Simulation summary

| crystal | symmetry | method | shear elastic modulus [GPa] | Young's modulus E [GPa] | negative ratio of transverse to axial strain | D_calc [g/cc] | inverse volume compressibility [GPa] | AU | expt. |
|---|---|---|---|---|---|---|---|---|---|
| V2Y2O7 | P-1 | r2SCAN+U | 40.0 | 107 | 0.34 | 4.07 | 111 | 1.2 | - |
| hexagonal zirconium monophosphide | P63/mmc | DFT (r2SCAN) | 86.0 | 215 | 0.25 | 5.42 | 142 | 0.53 | density 5.57 g/cm³ (β, X-ray) |
| ordered Sr0.5Ca0.5ZnBi2 | I4mm | r2SCAN+rVV10 | 20.6 | 52.9 | 0.28 | 8.05 | 37.5 | 0.86 | - |
| monetite (dibasic calcium phosphate) | P1 | DFT (r2SCAN) | 42.7 | 109 | 0.27 | 2.92 | 79.4 | 0.41 | CaHPO4 (P-1): density 2.92 g/cm³ (298 K) |
| ZnAgMg | Imma | DFT (r2SCAN) | 47.3 | 119 | 0.26 | 6.29 | 81.9 | 0.15 | - |
| Ca4AuZn3 | Pmm2 | DFT (r2SCAN) | 16.6 | 43.5 | 0.31 | 4.43 | 38.5 | 0.51 | - |
| GaSr2SbP | P21/m | r2SCAN+rVV10 | 17.4 | 45.0 | 0.29 | 4.42 | 35.1 | 0.30 | - |
| Y4Si3 | I-43d | DFT (r2SCAN) | 47.4 | 117 | 0.23 | 4.30 | 72.9 | 0.28 | - |
| TaNiP8 | P-31c | DFT (r2SCAN) | 98.4 | 239 | 0.21 | 5.32 | 138 | 0.14 | - |
| Ru7Sc4As6 | Im-3m | DFT (r2SCAN) | 104 | 262 | 0.26 | 8.35 | 183 | 0.01 | - |
| CrCaF5 | C2/c | r2SCAN+U | 35.6 | 93.1 | 0.31 | 3.14 | 80.7 | 4.8 | - |
| ZrPbTl2S4 | C2/c | r2SCAN+rVV10 | 25.5 | 65.2 | 0.28 | 6.83 | 48.4 | 1.1 | - |
| Pt8Mn | Immm | DFT (r2SCAN) | 78.5 | 213 | 0.36 | 19.7 | 251 | 0.35 | - |
| RuBi2AgO8 | Cmmm | DFT (r2SCAN) | 54.6 | 146 | 0.33 | 8.01 | 144 | 2.5 | - |
| PdNbTa | P4/nmm | DFT (r2SCAN) | 64.0 | 173 | 0.36 | 12.4 | 201 | 0.17 | - |
| Ga2FeO4 | I41/amd | r2SCAN+U | 70.3 | 188 | 0.34 | 5.82 | 191 | 1.3 | - |
| InZnHf | P63/mmc | DFT (r2SCAN) | 66.6 | 166 | 0.25 | 10.5 | 111 | 0.15 | - |
| Al11Ba3 | Immm | DFT (r2SCAN) | 32.6 | 80.1 | 0.23 | 3.56 | 49.2 | 0.34 | - |
| Zr5Re24 | I-43m | DFT (r2SCAN) | 105 | 283 | 0.35 | 17.7 | 316 | 0.16 | - |
| ZrSi2-type hafnium digermanide | - | DFT (r2SCAN) | 74.3 | 185 | 0.25 | 10.1 | 120 | 0.24 | - |
| Bi4Ba3Li4 | Immm | r2SCAN+rVV10 | 23.8 | 57.0 | 0.20 | 6.40 | 31.1 | 0.40 | - |
| Ru3HfSc2Si3 | Amm2 | DFT (r2SCAN) | 108 | 270 | 0.25 | 7.85 | 179 | 0.50 | - |
| Nb2Ga5 | P4/mbm | DFT (r2SCAN) | 84.5 | 206 | 0.22 | 7.45 | 120 | 0.10 | - |
| Zr4GeAs7 | Pm | DFT (r2SCAN) | 77.2 | 190 | 0.23 | 6.96 | 117 | 0.16 | - |
| Nb3CrSe6 | P6322 | DFT (r2SCAN) | 56.8 | 135 | 0.19 | 6.58 | 69.8 | 0.16 | - |
| Sc3ZrFe8 | R3m | DFT (r2SCAN) | 76.1 | 192 | 0.26 | 6.36 | 134 | 0.12 | - |
| RbZr2(PO4)3 | R-3c | DFT (r2SCAN) | 50.5 | 133 | 0.32 | 3.42 | 122 | 0.91 | density 3.51 g/cm³ (single crystal, directly measured density) |
| In2LaGe | P4/mmm | DFT (r2SCAN) | 32.4 | 82.4 | 0.27 | 7.23 | 60.1 | 0.08 | - |
| BaS3 (barium trisulfide) | P21212 | r2SCAN+rVV10 | 21.2 | 53.0 | 0.25 | 3.66 | 35.3 | 0.24 | BaS3 (P-421m): density 3.94 g/cm³ (single crystal, X-ray density, X-ray diffraction) |
| AuYLaSi3 | Fmmm | DFT (r2SCAN) | 64.5 | 160 | 0.24 | 6.65 | 99.6 | 0.20 | - |
| In2AgMg6 | P-62m | DFT (r2SCAN) | 21.3 | 55.7 | 0.31 | 4.13 | 47.9 | 0.71 | - |
| Zr4PSe5 | C2/m | DFT (r2SCAN) | 43.9 | 108 | 0.23 | 5.66 | 66.5 | 0.59 | - |